{"formula": "Co6IrPt", "sg": "P-6m2", "xc": "DFT (r2SCAN)", "unscreened plasma energy of free electrons [eV]": 5.50, "least unscreened plasma energy over polarisations [eV]": 5.10, "plasmonic quality −ε1/ε2 at 633 nm": 0.17, "sunlight absorbed by an opaque piece [%]": 32, "daylight through a 10 nm film [%]": 10, "width of hyperbolic range [eV]": 0.00}
{"formula": "AlCuPtZn", "sg": "F-43m", "xc": "DFT (r2SCAN)", "shear modulus [GPa]": 36.3, "Young's modulus [GPa]": 102, "Poisson ratio": 0.40, "density [g/cm³]": 10.7, "hydrostatic bulk modulus [GPa]": 169, "universal anisotropy index": 14}
{"formula": "Cu3Te4", "sg": "C2/m", "xc": "DFT (r2SCAN)", "mean Bader charge (Cu) [e]": 0.23, "mean Bader charge (Te) [e]": -0.17}
{"formula": "Ba5PbS6", "sg": "C2/m", "xc": "r2SCAN+rVV10 shifted to the HSE06 gap", "onset of direct absorption at 1 per μm [eV]": 3.38, "computed onset above band gap [eV]": 0.31, "onset of direct absorption at 10 per μm [eV]": 3.97, "direct absorption at 589 nm [per μm]": 0.00, "efficiency of an ideal solar cell 0.5 μm thick by direct absorption [%]": 1.8}
{"formula": "SrCuAu4Zn2", "sg": "R-3m", "xc": "DFT (r2SCAN)", "bulk modulus [GPa]": 82}
{"formula": "BiMnPt5", "sg": "P4/mmm", "xc": "DFT (r2SCAN)", "permittivity at 633 nm (ε1)": -8.5, "permittivity at 633 nm (ε2)": 30}
{"formula": "AgNbO3", "sg": "Cmcm", "xc": "DFT (r2SCAN)", "density [g/cm³]": 6.82, "measured": "AgNbO3 (perovskite type): density = 6.782 g/cm³ (X-ray cell volume)"}
{"formula": "BiInO3 (bismuth indate)", "sg": "Pnma", "xc": "DFT (r2SCAN)", "electron mass (along a) [m_e]": 0.50, "electron mass (along b) [m_e]": 0.82, "electron mass (along c) [m_e]": 0.85}
{"formula": "Heusler Fe2GaV", "xc": "DFT (r2SCAN)", "unscreened plasma energy of free electrons [eV]": 3.23, "lowest plasmon [eV]": 17.28, "sunlight absorbed by an opaque piece [%]": 42, "daylight through a 10 nm film [%]": 17, "mean interband ε2 from 800 to 2500 nm": 37}
{"formula": "Hf3Ti4", "sg": "P63/m", "xc": "DFT (r2SCAN)", "nearest neighbours (Ti–Ti) [Å]": 2.92, "nearest neighbours (Hf–Ti) [Å]": 2.98}
{"formula": "BaBi2Pd2", "sg": "I4/mmm", "xc": "r2SCAN+rVV10", "unscreened plasma energy of free electrons [eV]": 4.40, "least unscreened plasma energy over polarisations [eV]": 4.34, "lowest plasmon [eV]": 11.24, "plasmonic quality −ε1/ε2 at 633 nm": 0.14, "sunlight absorbed by an opaque piece [%]": 49, "daylight through a 10 nm film [%]": 36}
{"formula": "Ba3CaTe4", "sg": "Cmmm", "xc": "r2SCAN+rVV10", "formation energy [eV per atom]": -2.03}
{"formula": "CuIrNi2Sc4", "sg": "R-3m", "xc": "DFT (r2SCAN)", "formation energy [eV per atom]": -0.60}
{"formula": "Fe4Ir3Rh", "sg": "Pmmm", "xc": "DFT (r2SCAN)", "net magnetic moment [μB per atom]": 0.00}
{"formula": "Au2CdF8", "sg": "P4/mcc", "xc": "DFT (r2SCAN)", "nearest neighbours (Au–F) [Å]": 1.94, "nearest neighbours (Cd–F) [Å]": 2.32}
{"formula": "B2Fe6Ga", "sg": "Immm", "xc": "DFT (r2SCAN)", "states at the Fermi level [per eV per atom]": 0.47}
{"formula": "BiMoTi", "sg": "Cmcm", "xc": "r2SCAN+rVV10", "states at the Fermi level [per eV per atom]": 0.94}
{"formula": "C12H16Cl5N2Sb", "sg": "P-1", "xc": "r2SCAN+rVV10", "computed band gap [eV]": 2.34}
{"formula": "P (phosphorus)", "sg": "Pmna", "xc": "r2SCAN+rVV10", "sunlight absorbed by an opaque piece [%]": 68, "daylight through a 10 nm film [%]": 51, "width of hyperbolic range [eV]": 0.00, "mean interband ε2 from 800 to 2500 nm": 2.1}
{"formula": "Ge2STe3Y6", "sg": "C2/m", "xc": "r2SCAN+rVV10", "interband ε2 (0.5 eV)": 3.8, "interband ε2 (0.75 eV)": 3.8, "interband ε2 (1 eV)": 2.2, "interband ε2 (1.25 eV)": 5.2, "interband ε2 (1.5 eV)": 9.4, "interband ε2 (2 eV)": 9.9}
{"formula": "Al2Pt9Zn", "sg": "P4/mmm", "xc": "DFT (r2SCAN)", "interband ε2 (0.5 eV)": 23, "interband ε2 (0.75 eV)": 25, "interband ε2 (1 eV)": 28, "interband ε2 (1.25 eV)": 26, "interband ε2 (1.5 eV)": 23, "interband ε2 (2 eV)": 32}
{"formula": "AlIrZr", "sg": "Pnma", "xc": "DFT (r2SCAN)", "shear modulus [GPa]": 40.1, "Young's modulus [GPa]": 112, "Poisson ratio": 0.39, "density [g/cm³]": 9.91, "hydrostatic bulk modulus [GPa]": 170, "universal anisotropy index": 3.7}
{"formula": "Fe4PtW", "sg": "F-43m", "xc": "DFT (r2SCAN)", "site moments (W) [μB]": -1.02, "site moments (Fe) [μB]": 2.54, "site moments (Pt) [μB]": 0.13}
{"formula": "Cs2CuMoS4", "sg": "Fddd", "xc": "r2SCAN+rVV10", "hole mass (along b) [m_e]": 5.1, "hole mass (along c) [m_e]": 13, "hole mass (along a) [m_e]": 14}
{"formula": "IrSiTi", "sg": "P-62m", "xc": "DFT (r2SCAN)", "reflectance (450 nm) [%]": 45, "reflectance (550 nm) [%]": 50, "reflectance (633 nm) [%]": 54, "reflectance (650 nm) [%]": 54}
{"formula": "Mg2Sb2Sr", "sg": "P-3m1", "xc": "r2SCAN+rVV10", "quadrupole coupling size (Mg) [MHz]": 0.236, "highest NQR line (Mg) [MHz]": 0.071, "field gradient Vzz (Sb) [×10²¹ V/m²]": 0.181, "field gradient's asymmetry (Sb)": 0.00, "quadrupole coupling size (Sb) [MHz]": 2.38, "highest NQR line (Sb) [MHz]": 0.713}
{"formula": "Sm2(CN2)3", "sg": "C2/m", "xc": "DFT (r2SCAN)", "distance to the next valence band [eV]": 0.39}
{"formula": "CuZn", "sg": "C2/m", "xc": "DFT (r2SCAN)", "nearest neighbours (Cu–Zn) [Å]": 2.54}
{"formula": "LaNiB3O7", "sg": "Cmme", "xc": "r2SCAN+U", "shear modulus [GPa]": 123, "Young's modulus [GPa]": 308, "Poisson ratio": 0.25, "density [g/cm³]": 5.19, "hydrostatic bulk modulus [GPa]": 206, "universal anisotropy index": 0.13}
{"formula": "BaCu4O16SrV4", "sg": "I-42d", "xc": "r2SCAN+U", "nearest neighbours (V–O) [Å]": 1.68, "nearest neighbours (Cu–O) [Å]": 1.92, "nearest neighbours (Sr–O) [Å]": 2.62, "nearest neighbours (Ba–O) [Å]": 2.78}
{"formula": "CsLiPu2Se4", "sg": "Cmcm", "xc": "r2SCAN+rVV10", "volume [Å³ per atom]": 29.0}
{"formula": "AuCo6La12", "sg": "Im-3", "xc": "DFT (r2SCAN)", "states at the Fermi level [per eV per atom]": 0.89}